DFT results

| formula | system | method | distance between the Sn and N atoms whose bond is broken in the reaction [Å] | MBO(Sn–N) for the bond broken during the reaction | distance between the H and O atoms whose bond is broken in the reaction [Å] | MBO(H–O) for the bond broken during the reaction | Sn–O distance (bond formed in the reaction) [Å] | Sn-O MBO (bond formed on reaction) |
|---|---|---|---|---|---|---|---|---|
| product complex of the gas-phase protonolysis Sn(N(CH$_3$)$_2$)4 + HCOOH → Sn(N(CH$_3$)$_2$)3(HCOO) + HN(CH$_3$)$_2$ | singlet | ωB97X-D3(BJ) | 2.40 | 0.40 | 2.53 | 0.00 | 2.28 | 0.90 |